Within HSE06, Ta_Mo defect in a free-standing 2H-MoTe2 monolayer (remark: a lower bound, as the guest's own compounds aren't counted; not checked against measurements) is found to have an E_f (q = 0, Mo-rich, μ_Ta = μ(bcc Ta)) of -0.24 eV and an E_f (q = 0, Te-rich, μ_Ta = μ(bcc Ta)) of -1.24 eV.
the gas-phase reaction TaF4(NHtBu) → TaF4(NH2) + Me2C=CH2 was studied in CCSD(T)//PBE0-D3(BJ) (remark: not checked against measurements), where its single-step enthalpy barrier at 298 K equals 239.4 kJ mol⁻¹.
Within r2SCAN+rVV10, TiO2 (anatase, 8 f.u. cell, 2 Sn in place of Ti) (single stress-free SQS cell, C2/m, axes as in undistorted anatase, a ≤ b) (remark: not checked against measurements) is found to have a cell parameter a of 3.806 Å, a length of lattice vector b of 3.825 Å, a lattice constant c of 9.826 Å and a cell volume divided by the number of formula units of 35.76 Å^3.
Interstitial aluminum diffusion in GaP (path: the lowest for long-range travel, charge +1) was studied in HSE06 (remark: not checked against measurements), where its migration energy ΔE_m equals 1.28 eV.
Within r2SCAN, an O atom (bonded to 2 In and 1 Ga; 3.81 Å from the defect) at interstitial H (charge -1; as a hydroxyl; nearest metals Ga at 2.4 Å, In at 2.6 Å, In at 2.6 Å, Ga at 2.8 Å and In at 2.9 Å) in In-Ga-O in the amorphous phase (In:Ga at. ratio 2:1) (remark: such values missed their lab check; a learned potential made the glass; metals trap two of the electrons, and in HSE06 such forms are almost never as stable as charge +1) is found to have a ¹⁷O quadrupole coupling C_Q (eQV_zz/h) of 4.47 MHz and a η (EFG) of 0.27.
Within transition-state theory on ωB97M-V//r2SCAN+rVV10, the reaction C4H9S* + H2O → BuSH + OH* at a full inhibitor layer of butanethiol (bound by BuSH + OH* → C4H9S* + H2O; 3.3 per nm²) on amorphous HfO2 with 6.7 OH per nm² (1.19 nm² cell, gas at 10 Pa) (remark: r2SCAN+rVV10 missed its lab check on layers' densities and losses; an upper limit; from a constrained structure, not a true saddle; one patch of a glass that a learned potential made; with estimated vibrations) is found to have an Arrhenius E_a of the reaction from the adsorbed state at 250 °C of 0.98 eV, a common logarithm of the forward reaction rate coefficient (per second, from the adsorbed state) at 250 °C of 5.5 and a base-10 logarithm of the reactive sticking coefficient, 250 °C of -5.1.
Within LAK ΔSCF on r2SCAN geometries, a Zn atom (neighbours O at 1.91, 1.99, 2.06 and 2.18 Å; nearest metal Zn at 2.67 Å; 2.04 Å from the defect) at an O vacancy (charge +2; the missing O was bonded to 1 In, 2 Ga and 1 Zn; nearest metals Zn at 2.0 Å, In at 2.1 Å, Ga at 2.2 Å, Ga at 2.3 Å and In at 3.7 Å) in amorphous In-Ga-Zn oxide (In:Ga:Zn = 3:1:2) (remark: not checked against measurements; a learned potential made the glass; includes a lasting rearrangement of the glass; without the cell's charged background, about 0.2 eV higher per unit of positive charge) is found to have a Zn 2p XPS binding energy shift vs. the mean over Zn atoms in the defect-free film of 0.45 eV.
CH2NH adsorbed on Si-terminated hexagonal MoSi2(10-11) was studied in detailed balance with unit sticking on optB88-vdW//rev-vdW-DF2 (remark: the same calculation in rev-vdW-DF2 missed its lab check on binding energies), where its lg(k_des/s⁻¹) at T = 200 °C equals -3.4, its lg(k_des/s⁻¹) at T = 300 °C equals 0.4 and its lg(k_des/s⁻¹) at T = 400 °C equals 3.0.
The removal of one surface atom as H2O(g) on rearranged OH-terminated amorphous InGaZnO4 after adsorption of 3.4 HCl/nm² (periodic surface cell, 1.16 nm² in area) was studied in HSE06//r2SCAN+rVV10 (remark: not checked against measurements; a rebuilt layer, which a real surface needn't reach; an upper bound; one patch of a glass that a learned potential made), where its energy of removal at the most favourable site found, using surface ligands where any are needed equals 0.87 eV.
Within rev-vdW-DF2, the reaction Ti(N(CH3)2)2Cl* + Al(CH3)2Cl2* → Ti(N(CH3)2)2(CH3)Cl* + Al(CH3)Cl2* on Al-terminated Al3Ti(110) (remark: this method missed its lab check; only an estimate, as no saddle converged) is found to have a transition-state energy relative to the separately adsorbed reactants of 1.37 eV.
An O atom (bonded to 2 In and 2 Ga; to 1 In and 2 Ga without the defect; 2.66 Å from the defect) at an O vacancy holding two H (charge 0; as two H on metals; the missing O was bonded to 1 In and 2 Ga; nearest metals Ga at 1.9 Å, Ga at 2.0 Å, In at 2.3 Å, In at 3.2 Å and Ga at 3.2 Å) in amorphous In-Ga oxide (In:Ga = 3:1) was studied in HSE06 on r2SCAN geometries (remark: such values missed their lab check; a learned potential made the glass), where its ¹⁷O quadrupole coupling C_Q (eQV_zz/h) equals -2.38 MHz.
the Ti(NH)Cl4* + H* → Ti(NH)Cl3* + HCl* step on the (100) surface of TiN with mixed N/Ti termination was studied in harmonic transition-state theory on optB88-vdW//rev-vdW-DF2 (remark: the same calculation in rev-vdW-DF2 missed its lab check on barriers; only an estimate, as no saddle converged; a reactant or product has no intact minimum), where its log10 of the site-normalized forward rate constant in s⁻¹ at unit coverages, 200 °C equals -3.2, its log10 of the site-normalized forward rate constant in s⁻¹ at unit coverages, 300 °C equals -0.2 and its log10 of the site-normalized forward rate constant in s⁻¹ at unit coverages, 400 °C equals 1.8.
Within B2GP-PLYP-D3(BJ)//ωB97X-D3(BJ), the gas-phase dissociative electron attachment e⁻ + SnMe2I2 → SnMe2I + I⁻ (remark: not checked against measurements) is found to have a thermodynamic threshold energy at 0 K of -0.06 eV.
Within optB88-vdW//rev-vdW-DF2, the CH3NHC/Co(0001) adsorption system (remark: the same calculation in rev-vdW-DF2 missed its lab check) is found to have a formation energy w.r.t. CH4(g) + NH3(g) + H2(g) of 1.71 eV.
Within PBE0-D3(BJ), the gas-phase reaction CoCp(CO)2 → CoCp(CO) + CO is found to have a Co-C internuclear distance to the outgoing ligand in the undissociated reactant of 1.723 Å, a total Mayer-Wiberg bond order to the leaving ligand of 0.96, a relaxed force constant (1/compliance constant) of the scissile bond of 355 N/m, a Q_Bader(L), L = leaving ligand, reactant geometry of -0.19 e and a D_e to unrelaxed fragments of 166 kJ mol⁻¹.
An O atom (bonded to 2 In and 1 Ga; 3.44 Å from the defect) at an O vacancy holding one H (charge -1; as H on metal; the missing O was bonded to 1 In and 2 Ga; nearest metals Zn at 1.7 Å, In at 1.8 Å, In at 2.3 Å, In at 2.4 Å and Ga at 3.5 Å) in a-InGaZnO (In:Ga:Zn = 4:1:1) was studied in HSE06 on r2SCAN geometries (remark: such values missed their lab check; a learned potential made the glass; metals trap two of the electrons, and in HSE06 such forms are almost never as stable as charge +1), where its ¹⁷O quadrupole coupling C_Q (eQV_zz/h) equals 5.60 MHz.